First-principles data

Sn5Ge2Si5 [Pm] was studied in hybrid DFT (HSE06), where its density of states within about 0.4 eV of the Fermi energy equals 0.056 states/eV per atom.
A palladium-on-platinum substitution (Pd_Pt) (4-fold site) in Ca2Pt3AlSi4 [C222, #21] (1 in 9) was studied in HSE03, where its density of states within about 0.4 eV of the Fermi energy equals 0.300 states/eV per atom.
aluminum [I4/mmm, #139] was studied in DFT (PBEsol) (remark: doubtful), where its density of states within about 0.4 eV of the Fermi energy equals 0.387 states/eV per atom.
Li substituting for Ag in WPt6Ag [P4/mmm] (1 in 4) was studied in DFT (PBEsol), where its density of states within about 0.4 eV of the Fermi energy equals 0.676 states/eV per atom.